Simulation summary

We ran DFT (LDA) on a neutral Zn vacancy (site 3 of 3) in 6H-ZnS [P63mc] (36-atom cell) (remark: doubtful) and found that its total magnetization of the cell is 0.112 μB and its largest single-site spin moment (m_max) is 0.017 μB.
When a 2D sheet of PtS8Sn2V [P2] (2L) is calculated with vdW-DF2 (remark: doubtful: the cells may differ in a second way, such as a distortion that only some of them made, so their differences needn't come from the stated change), the N(E) within ~0.2 eV of EF is 0.174 states/eV per atom.
We ran DFT (PBEsol) on Al substituting for Co (next to 10 Co and 2 Ru) in RuCo6 [C2/m] (4.17% Al) and found that its lattice parameter along the a axis is 7.868 Å, its unit-cell parameter b is 3.512 Å, its unit-cell edge length c is 5.553 Å, its ⟨d⟩ from the doped site to its 12 NNs is 2.529 Å and its change in average atomic volume is 0.843 %.
We ran DFT (PBE) on L10 AgPd and found that its N(E) within ~0.4 eV of EF is 0.535 states/eV per atom, its intraband plasma frequency ωp (isotropic average) is 6.920 eV, its ωp (basal plane) is 7.135 eV, its ħω_p,c is 6.469 eV, its directionally averaged resistivity–mean free path product is 9.139 10⁻¹⁶ Ω m² and its basal-plane ρλ is 8.220 10⁻¹⁶ Ω m².
When the (100) surface plane of InN4ScY2 [I-4m2] (slab thickness = 9.6 Å) is calculated with DFT (PBE), the E_surf is 0.86 J/m2.
When the (11-20) surface plane of As2CaCd2 [P-3m1] (slab thickness = 6.7 Å) is calculated with PBE+D3, the electron affinity χ is 4.21 eV.
When the (110) surface of Mo2Pt3Pd [Pmm2] (9.0 Å film) is calculated with DFT (PBEsol), the avg. NN distance rNN is 2.628 Å, the slab thickness between the outermost nuclei is 6.849 Å and the minimum atomic pair distance r_min is 2.501 Å.
When the (100) surface plane of GeSi5 [Imm2] (film thickness: 7.8 Å, termination: H) is calculated with DFT (PBE), the electron affinity χ is 3.52 eV.
When the (100) surface of LaAlO3 [I4/mcm] (8.1 Å film) is calculated with PBEsol+D3, the electron affinity χ is 2.38 eV.
When nitrogen-site selenium (site 2 of 4) in MoN2Nb [P3m1] (doped with 25% selenium) is calculated with DFT (PBE), the N(E) within ~0.4 eV of EF is 0.510 states/eV per atom.
When WPtPd [Imm2] is calculated with DFT (PBEsol), the lowest zone-center optical phonon frequency (negative if imaginary) is 118.9 cm⁻¹.
We ran DFT (LDA) on a neutral aluminum vacancy defect (site 2 of 2) in Al2As5Ga2In [Imm2] (30-atom simulation cell) (remark: doubtful) and found that its total magnetization of the cell is 0.428 μB and its largest single-site spin moment (m_max) is 0.047 μB.
We ran DFT (PBEsol) on the (11-20) surface plane of AgInTe2 [R-3m] (slab thickness = 8.4 Å) and found that its E_surf is 0.44 J/m2.
When the (100) surface plane of D022 Al3Ti (slab thickness = 7.6 Å) is calculated with PET-OMAD-S (machine-learned potential), the E_surf is 1.88 J/m2.
We ran DFT (PBEsol) on a (010)-oriented slab of Ge2Pt (t ≈ 12 Å, outermost Ge atoms replaced with Pb) and found that its WF is 4.13 eV.
When AlGa3N4 [Cm] is calculated with HSE06@PBE, the calculated bandgap is 3.73 eV. In experiments on Al0.25Ga0.75N (alloy, amorphous), the optical gap is 4.1 eV (film, from transmission cutoff near 300 nm, UV-visible transmission).